Calculated properties

At the r2SCAN+rVV10 level, potassium lead molybdenum sulfide (KPb12MoS14) (No. 148) shows a ΔEf of -0.7 eV per atom.
According to DFT (r2SCAN), AgSnSbTe3 (P3m1) has a ΔEf of -0.1 eV per atom.
According to hybrid DFT (HSE06), PbMg4Zn14Sn3Te2O32 (C2) has a ΔEf of -1.6 eV per atom.
According to DFT (r2SCAN), NaSr2(SO4)(SeO4)(OH) (No. 152) has a ΔEf of -2.0 eV per atom.
According to DFT (r2SCAN), Cs2SrTaO4F (Cmcm) has a ΔEf of -3.0 eV per atom.
At the DFT (r2SCAN) level, NdCoAsO (P4/nmm) shows a ΔEf of -1.9 eV per atom.
According to r2SCAN+U, manganese titanium oxide (MnTi3O8) (No. 65) has a ΔEf of -2.9 eV per atom.
At the DFT (r2SCAN) level, intermetallic MnCo4Al5 (No. 166) shows a ΔEf of -0.5 eV per atom.